DFT results

HSE06 predicts that interstitial O in amorphous InGaZnO4 (cooled at 3 K/ps) (remark: a learned potential made the glass; not checked against measurements, and a related check on crystals missed) has a standard deviation over sites of the transition level (0/-2) of 0.18 eV and a standard deviation over sites of the transition level above valence band (0/-2) of 0.15 eV.